Crystal & Symmetry & System & Functional & Remark & Result & observed \\
\hline
ZrNi2Si2 & I4/mmm & (104) surface, no spin & DFT (r2SCAN) & - & surface formation energy 1.98 J/m^2 & - \\
Co$_{2}$ScSi$_{2}$ & P4/nmm & - & DFT (r2SCAN) & - & magnetic moment per atom 0.00 μ_B/atom & - \\
W$_{2}$P & P2$_{1}$/m & (100) facet & DFT (r2SCAN) & - & WF 4.46 eV & - \\
Mo$_{2}$NbO$_{8}$F & P2$_{1}$/m & - & r²SCAN+rVV10 & - & theoretical density 4.81 g/cm³; decomposition energy ΔE$_{d}$ (compound minus competing phases) 38 meV atom⁻¹; cohesive energy 5.93 eV per atom & - \\
Al$_{11}$Cs$_{3}$O$_{18}$ & P2$_{1}$/m & - & r²SCAN+rVV10 & - & formation enthalpy -3.13 eV per atom & - \\
Ti2SnO6 & I41/amd & - & r²SCAN+U & - & shear elastic modulus 56 GPa; Young's modulus 153 GPa & - \\
Ga$_{3}$ScO$_{6}$ & P2$_{1}$/m & - & hybrid DFT (HSE06) & - & cell volume per atom 11.2 Å^3/atom & - \\
Ta$_{2}$NbO$_{12}$P$_{2}$F & P2$_{1}$/c & - & r²SCAN+rVV10 & - & magnetic moment per atom 0.00 μ_B/atom & - \\
GaCo$_{8}$Ca$_{3}$SrKGe$_{7}$ & I4mm & - & r²SCAN+rVV10 & the magnetic order is undecided & maximum atomic magnetic moment μ$_{max}$ 0.70 Bohr magnetons; μ_0M_s 0.00 T; unsigned degree of spin polarisation at E$_{F}$ 0.00 %; FM stabilisation energy against the most favourable competing order -3 meV per magnetic atom & - \\
Nb$_{2}$Mg$_{3}$O$_{8}$ & Cmce & - & hybrid DFT (HSE06) & - & calculated bandgap 6.11 eV & - \\
rhombohedral Sb$_{2}$Se$_{3}$ & - & - & r²SCAN+D4 & - & calculated E$_{g}$ (direct) 0.22 eV & Sb2Se3 (phase not stated): smallest direct gap = 1.17 eV (polycrystal, stoichiometric) \\
Pt$_{9}$Rh$_{3}$Y$_{4}$ & R$\bar{3}$ & - & DFT (r2SCAN) & - & formation enthalpy -0.92 eV per atom & - \\